Computed values

## Al3Ta (space group I4/mmm), D0₂₂, uniaxial tension along [101], other stresses relaxed
r²SCAN results
energy relative to the unstrained structure at 15% tensile strain: 197.9 meV atom⁻¹
energy relative to the unstrained structure at 17.5% tensile strain: 246.6 meV atom⁻¹
energy relative to the unstrained structure at 20% tensile strain: 292.9 meV atom⁻¹